Computed values

With PBE+D3(BJ), we obtain for B4NPAs2 (Pmm2, #25) a lowest zone-center optical phonon frequency (negative if imaginary) of -104.3 cm⁻¹.
With PBE+D3(BJ), we obtain for InGa3Se2S2 (P3m1, #156) (+3% uniaxial deformation along [1-100]) a lowest zone-center optical phonon frequency (negative if imaginary) of 18.50 cm⁻¹.
Calculations on AgAu2N (P4/mmm) (+0.5% biaxial strain in the (001) plane) with DFT (PBE) yield a lowest zone-center optical phonon frequency (negative if imaginary) of -29.51 cm⁻¹.
With EAM (force field), we obtain for TiPtAl2 (Fm-3m, #225) a lowest zone-center optical phonon frequency (negative if imaginary) of 119.4 cm⁻¹.
With DFT (PBEsol), we obtain for RuPt (P4/mmm, #123) a lowest zone-center optical phonon frequency (negative if imaginary) of 163.8 cm⁻¹.
With MACE-MPA-0 (machine-learned potential), we obtain for InLiO (P4/mmm, #123) (under biaxial strain of +1.5% in the (001) plane, other dimensions fixed) a lowest zone-center optical phonon frequency (negative if imaginary) of 76.99 cm⁻¹.
With DFT (PBEsol), we obtain for CdZnTe2 (R3m, #160) a lowest zone-center optical phonon frequency (negative if imaginary) of 33.72 cm⁻¹.
Calculations on WMoO6 (P4/nmm, #129) (under biaxial strain of +1% in the (110) plane, other dimensions fixed) with DFT (PBEsol) yield a lowest zone-center optical phonon frequency (negative if imaginary) of -231.2 cm⁻¹.